{"formula": "GeSe2 in the amorphous state", "case": "one CO2 molecule, at the bottleneck of one simulation cell, centered 2.28 Å from the nearest atom of the unperturbed glass, shortest guest–host contact O···Se 3.00 Å", "xc": "r2SCAN on r2SCAN+rVV10 geometries", "remark": "not checked against measurements; a learned potential made the glass", "permeation activation energy E_P (maximum along the most favorable pathway through the glass, measured from the free gas) [eV]": 0.74, "diffusion energy barrier ΔE_diff (top of the easiest pathway through the glass, with the lowest-energy site as zero) [eV]": 0.88}
{"formula": "x = 1.75 composition of a-SiOₓ modeled by Si40O70", "case": "one HF molecule, at one cell's bottleneck, in a ring of 8 Si and 7 O atoms, centred 2.09 Å from the nearest atom of the undisturbed glass, closest contact H to O 1.57 Å", "xc": "r2SCAN on r2SCAN+rVV10 geometries", "remark": "not checked against measurements; the glass is a bond-switching model; one of the path's saddles is unconfirmed, so the barrier may be too low", "permeation activation energy E_P (maximum along the most favorable pathway through the glass, measured from the free gas) [eV]": 0.31, "diffusion energy barrier ΔE_diff (top of the easiest pathway through the glass, with the lowest-energy site as zero) [eV]": 0.72}
{"formula": "Nb2O5 in the amorphous state", "case": "one Kr atom", "xc": "rev-vdW-DF2 on r2SCAN+rVV10 geometries", "remark": "not checked against measurements; a learned potential made the glass; in some cells one of the path's saddles is unconfirmed, so the barrier may be too low, or the gas only turns or shifts at the saddle", "median permeation barrier over 5 cells (highest point on the lowest-barrier path through the glass, relative to the free gas) [eV]": 2.64, "median diffusion barrier over 5 cells (highest point on the lowest-barrier path through the glass, relative to the lowest-energy site) [eV]": 2.39}
{"formula": "amorphous GeS2", "case": "one NH3 molecule", "xc": "r2SCAN on r2SCAN+rVV10 geometries", "remark": "not checked against measurements; a learned potential made the glass; in some cells one of the path's saddles is unconfirmed, so the barrier may be too low, or a lower path may be missing, or the barrier is only a lower bound for its path, or the top is approximate, as no saddle converged", "median permeation barrier over 5 cells (highest point on the lowest-barrier path through the glass, relative to the free gas) [eV]": 0.20, "median diffusion barrier over 5 cells (highest point on the lowest-barrier path through the glass, relative to the lowest-energy site) [eV]": 1.10}
{"formula": "ZrSiO4 in the amorphous state", "case": "one triplet O2 molecule, at one cell's bottleneck, in a ring of 5 Zr, 4 Si and 9 O atoms, centred 2.01 Å from the nearest atom of the undisturbed glass, closest contact O to O 2.44 Å", "xc": "r2SCAN on r2SCAN+rVV10 geometries", "remark": "not checked against measurements; a learned potential made the glass; bonds of the glass change; the search can miss sites where the gas takes an electron or reacts", "permeation activation energy E_P (maximum along the most favorable pathway through the glass, measured from the free gas) [eV]": 1.31, "diffusion energy barrier ΔE_diff (top of the easiest pathway through the glass, with the lowest-energy site as zero) [eV]": 0.99}
{"formula": "amorphous La2Si2O7", "case": "one N2 molecule, at one cell's bottleneck, in a ring of 4 La, 1 Si and 5 O atoms, centred 0.95 Å from the nearest atom of the undisturbed glass, closest contact N to O 2.40 Å", "xc": "r2SCAN+rVV10", "remark": "not checked against measurements; a learned potential made the glass; bonds of the glass change; a lower path may be missing", "permeation activation energy E_P (maximum along the most favorable pathway through the glass, measured from the free gas) [eV]": 2.34, "diffusion energy barrier ΔE_diff (top of the easiest pathway through the glass, with the lowest-energy site as zero) [eV]": 1.84, "ZPE-corrected minus uncorrected permeation barrier [eV]": 0.06}